When trigonal Mg$_{4}$PoSe$_{3}$ (space group P$\bar{3}$m1, no. 164) is calculated with r2SCAN meta-GGA, the ρ is 5.01 g/cm³, the formation energy ΔE$_{cp}$ relative to the most competing phases is 76 meV/atom and the E$_{coh}$ is 3.30 eV/atom.
We ran r2SCAN meta-GGA on orthorhombic Sr$_{3}$SbBr$_{3}$ (space group Pmma, no. 51) and found that its ρ is 3.85 g/cm³, its formation energy ΔE$_{cp}$ relative to the most competing phases is 24 meV/atom and its E$_{coh}$ is 3.71 eV/atom.
We ran r2SCAN meta-GGA on orthorhombic tantalum ruthenium gallium germanide (Ta$_{3}$Ru$_{12}$Ga$_{10}$Ge) (space group Amm2, no. 38) and found that its ρ is 11.44 g/cm³, its formation energy ΔE$_{cp}$ relative to the most competing phases is 22 meV/atom and its DOS(E$_{F}$) is 0.20 per eV per atom.
We ran r2SCAN+rVV10 on cubic lanthanum gallium telluride (La$_{4}$GaTe$_{3}$) (space group Pm$\bar{3}$m, no. 221) and found that its ρ is 6.32 g/cm³, its formation energy ΔE$_{cp}$ relative to the most competing phases is 20 meV/atom, its E$_{coh}$ is 5.00 eV/atom and its DOS(E$_{F}$) is 0.33 per eV per atom.
When orthorhombic intermetallic CoNiSn$_{3}$ (space group Pnma, no. 62) is calculated with r2SCAN meta-GGA, the ρ is 8.52 g/cm³, the formation energy ΔE$_{cp}$ relative to the most competing phases is 63 meV/atom, the E$_{coh}$ is 3.82 eV/atom and the DOS(E$_{F}$) is 0.42 per eV per atom.
When Zr$_{2}$AlN MAX phase is calculated with r2SCAN meta-GGA, the ρ is 5.65 g/cm³, the formation energy ΔE$_{cp}$ relative to the most competing phases is 57 meV/atom, the E$_{coh}$ is 6.14 eV/atom and the DOS(E$_{F}$) is 0.37 per eV per atom.
When CdBe4Te5 (space group Pmn21) is calculated with r2SCAN meta-GGA, the ρ is 5.27 g/cm³, the formation energy ΔE$_{cp}$ relative to the most competing phases is 37 meV/atom and the E$_{coh}$ is 3.21 eV/atom.
When orthorhombic intermetallic Pd$_{3}$Pb$_{3}$Bi$_{4}$ (space group Cmcm, no. 63) is calculated with r2SCAN meta-GGA, the ρ is 11.10 g/cm³, the formation energy ΔE$_{cp}$ relative to the most competing phases is 23 meV/atom, the E$_{coh}$ is 3.16 eV/atom and the DOS(E$_{F}$) is 0.37 per eV per atom.